Simulation summary

We ran LDA on a neutral Bi-on-Ge antisite defect in GeBi2Te4 [R-3m, no. 166] (pure-element reservoirs, 28-atom supercell) (remark: doubtful: it includes the strain energy of another functional's geometry) and found that its formation enthalpy is -0.1 eV.
When a neutral Ta-on-Hf antisite in HfTaC2 [R-3m] (32-atom cell, from the pure elements) is calculated with PET-MAD-S 1.6 (machine-learned potential), the formation enthalpy is 0.8 eV.
We ran PBE+D3(BJ) on neutral interstitial H in ordered In0.5Ga0.5S [P-6m2, no. 187] (pure-element reservoirs, 32-atom supercell) and found that its formation enthalpy is 1.4 eV.
We ran PBE on a neutral P-on-Rh antisite defect in antifluorite dirhodium phosphide (Rh-rich limit, 24-atom supercell) and found that its formation enthalpy is 4.8 eV.
We ran LDA on a neutral W-on-S antisite defect in WSSe [P-6m2, no. 187] (pure-element reservoirs, 24-atom supercell) (remark: doubtful: it includes the strain energy of another functional's geometry) and found that its formation enthalpy is 6.8 eV.
We ran PBEsol on a neutral In-on-Sb antisite defect (next to 4 In) in In3Ga2As3Sb2 [Cm, no. 8] (pure-element reservoirs, 30-atom supercell) and found that its formation enthalpy is 1.0 eV.
We ran PBE on a neutral Ga vacancy (site 2 of 2) in Ga2AlN3 [P63mc] (36-atom cell, from the pure elements) and found that its formation enthalpy is 7.0 eV.
When a neutral Si interstitial in ordered Si0.5Ge0.25Sn0.25 [R3m, no. 160] (pure-element reservoirs, 28-atom supercell) is calculated with PBEsol (remark: doubtful: it includes the strain energy of another functional's geometry), the formation enthalpy is 2.3 eV.
We ran r2SCAN+rVV10 on a neutral Se vacancy defect (site 3 of 3) in Se5S [C2, no. 5] (Se-rich limit, 36-atom supercell) (remark: doubtful: it includes the strain energy of another functional's geometry) and found that its formation enthalpy is 1.2 eV.
We ran PET-MAD-S 1.6 (machine-learned potential) on a neutral In-on-Ga antisite defect (site 1 of 2) in ordered In0.4Ga0.6Sb [C2, no. 5] (pure-element reservoirs, 30-atom supercell) and found that its formation enthalpy is 0.0 eV.
When a neutral Ti vacancy defect (site 3 of 3) in TaTi3Si4 [Pmmm, no. 47] (pure-element reservoirs, 32-atom supercell) is calculated with PBE (remark: doubtful: it includes the strain energy of another functional's geometry), the formation enthalpy is 1.5 eV.
When a neutral C vacancy defect (next to 1 Hf, 2 Nb and 3 Ta) in HfTa2NbC4 [C2/m, no. 12] (pure-element reservoirs, 32-atom supercell) is calculated with r2SCAN, the formation enthalpy is 0.8 eV.